First-principles data

At the r²SCAN level, an oxygen dopant on a boron site in yttrium iridium boride (YIr4B4) in P4_2/n, #86 (site fraction 1/16) shows a substitution energy of -0.6 eV.
According to SevenNet-0 (machine-learned potential), a (1 0 0) slab of ZrNbGa intermetallic in I4/mmm, #139 (film 5.7 angstroms in thickness) has a surface energy of 1.9 J/m2.
According to r²SCAN, a (1 1 0) slab of LaIr2Al3 intermetallic in Cmcm, #63 (film 12.3 angstroms in thickness) has a work function of 3.3 eV.
According to rVV10, a sheet of ZrTe3 in P21/m (1 layer) has a density of states within about 0.2 eV of the Fermi level of 0.329 states/eV per atom.